DFT results

HgMgTe2 in No. 31, uniaxial strain ∥ [010]: -0.75% / DFT (r2SCAN) / calculated direct band gap: 0.971 eV
CdCo4In3 in No. 123 / hybrid DFT (HSE06) / K0: 145 GPa
Cl6PdSr in No. 166 / PET-MAD-S 1.6 (machine-learned potential) (remark: doubtful: it relaxed to a cell whose proportions differ from the given one's by over 8%) / formation enthalpy: -1.38 eV atom⁻¹
CdInPt in No. 129 / hybrid DFT (HSE06) / average volume per atom: 22.0 Å^3/atom
Rh4CoSi2 in R-3m, spins up-up-down / HSE12s / largest local magnetic moment (spin contribution): 2.425 Bohr magnetons
CuS3SnY in No. 11 / PET-OMAD-S (machine-learned potential) / lowest q = 0 optical phonon frequency ν_opt (minus sign if imaginary): 40.25 cm^-1
C3Te8 in No. 2, under 1 GPa / r²SCAN+D3(BJ) / lattice parameter a: 4.572 angstrom / b lattice parameter: 10.60 angstrom / unit-cell parameter c: 13.17 angstrom / volumetric mass density: 5.717 g/cm³ / average nearest-neighbour interatomic distance: 2.135 angstrom / average distance from the Te site to the atoms in its nearest-neighbour shell: 2.418 angstrom
cadmium metavanadate in No. 162 / CHGNet 0.3.0 (machine-learned potential) / modulus of rigidity (Hill average): 28.97 GPa / Young's modulus (Voigt–Reuss–Hill average): 79.42 GPa / elastic stiffness coefficient c11: 172.7 GPa / elastic stiffness coefficient c12: 110.5 GPa / elastic stiffness coefficient c13: 66.39 GPa / elastic stiffness coefficient c33: 123.3 GPa